crystal  symmetry  case  functional  remark  result  measured
Sb2SiO5  P21/c  -  DFT (r2SCAN)  -  ρ 4.17 g/cm³; signed distance to the hull of all other phases (positive above) 50 meV per atom; cohesive energy 4.96 eV atom⁻¹  -
Co2P  Fm-3m  (111) slab  DFT (r2SCAN)  -  ΔE_ads of undissociated H2O at the r²SCAN level -0.52 eV  -
Ac2SiO4Te  Pbcm  -  r2SCAN+rVV10  -  ρ 7.74 g/cm³; signed distance to the hull of all other phases (positive above) -61 meV per atom; cohesive energy 6.62 eV atom⁻¹  -
AgCuCdGeSe4  I-4  -  r2SCAN+rVV10  -  net magnetization 0.0 μ_B/atom  -
Cr3Si-type V3Pt  -  (211) slab  DFT (r2SCAN)  -  E_vac − EF 4.1 eV  -
ordered Ge0.125Si0.875C  R3m  -  DFT (r2SCAN)  -  net magnetization 0.0 μ_B/atom  -
Zr12BC6N5  P-3m1  -  DFT-PBEsol  -  ρ 6.92 g/cm³; signed distance to the hull of all other phases (positive above) 49 meV per atom; density of states at the Fermi level 0.20 per eV per atom  -
MnAlSi  P4/nmm  (100) slab  DFT (r2SCAN)  -  E_vac − EF 4.7 eV  -
KTa(BO3)2  R-3  -  DFT (r2SCAN)  -  computed band gap 4.0 eV  -
MgNi8In3N2  P2/m  (001) slab  DFT (r2SCAN)  on (001), C next to Ni, O to In, Mg and Ni  DFT-r2SCAN energy of side-by-side CO2 dissociation products -1.14 eV  -
Hf2Mo3N6  P63/mcm  (11-23) slab  DFT (r2SCAN)  -  surface energy σ 1.5 J m⁻²  -
NbW3Mo2  Imma  (132) surface  DFT (r2SCAN)  -  surface energy σ 3.2 J m⁻²  -
clinopyroxene ZnSiO3  -  -  hybrid DFT (HSE06)  -  computed band gap 5.6 eV  -
TlInS2  R-3m  (0001) surface  DFT (r2SCAN)  may be polar  surface energy σ 0.6 J m⁻²  -
half-Heusler MnIrSn  -  -  DFT (r2SCAN)  -  enthalpy of formation -0.3 eV atom⁻¹  -
Bi2S3  Ia-3  -  r2SCAN+rVV10  -  enthalpy of formation -0.4 eV atom⁻¹  Bi2S3 (bismuthinite, Pnma): formation enthalpy = -143.1 kJ/mol